Simulation summary

Within transition-state theory on r2SCAN+rVV10, the reaction C6H11O* + H* → C6H12O at a full inhibitor layer of 3-hexyne (bound by hexyne + H* → C6H11*; 2.7 per nm²) on amorphous TiO2 with 4.1 OH/nm² (in-plane cell area 1.46 nm²) (remark: this method missed its lab check on layers' densities and losses; one patch of a glass that a learned potential made) is found to have a log10 of the first-order rate constant for desorption of the gaseous product in s⁻¹ at 250 °C of 6.5. Within transition-state theory on r2SCAN+rVV10, the reaction O-H* + TiBr4 → O-TiBr3* + HBr at a full inhibitor layer of (dimethylamino)trimethylsilane (bound by SiMe3(NMe2) + H* → SiC3H9* + C2H7N; 0.7 per nm²) on methylated amorphous SiO2 as a model for SiOCH, with 2.8 Si–CH3 nm⁻² and 1.4 OH nm⁻² (lateral cell area 1.45 nm², under 10 Pa of gas) (remark: not checked against measurements; one patch of a glass that a learned potential made; the slab may have a lower form; with estimated vibrations) is found to have a log10 of the first-order rate constant for desorption of the gaseous product in s⁻¹ at 400 °C of 11.5 and a decadic logarithm of the reaction probability per incident molecule at 400 °C of -7.7. Within transition-state theory on r2SCAN+rVV10, the reaction O-H* + GaMe3 → O-GaMe2* + CH4 (GaMe3 = trimethylgallium) at a full inhibitor layer of (dimethylamino)trimethylsilane (bound by SiMe3(NMe2) + H* → SiC3H9* + C2H7N; 2.7 per nm²) on amorphous Al2O3 with 7.2 OH/nm² (lateral cell area 1.11 nm², under 10 Pa of gas) (remark: not checked against measurements; one patch of a glass that a learned potential made; the slab has a lower form; with estimated vibrations) is found to have a log10 of the first-order rate constant for desorption of the gaseous product in s⁻¹ at 250 °C of 11.9 and a decadic logarithm of the reaction probability per incident molecule at 250 °C of -9.2. Within transition-state theory on r2SCAN+rVV10, the reaction C2F3O2* + H2 → CF3COOH + H* at a full inhibitor layer of CF3COOH (bound by CF3COOH + NH2* → C2O2F3* + NH3; 3.4 per nm²) on a-Si3N4 surface bearing 4.3 NH2 groups and 4.3 NH groups per nm² (lateral cell area 1.16 nm², under 10 Pa of gas) (remark: this method missed its lab check on layers' densities and losses; its edge-sharing tetrahedra may be unusually reactive; one patch of a glass that a learned potential made; the slab has a lower form) is found to have a log10 of the first-order rate constant for desorption of the gaseous product in s⁻¹ at 250 °C of 9.3 and a decadic logarithm of the reaction probability per incident molecule at 250 °C of -21.6.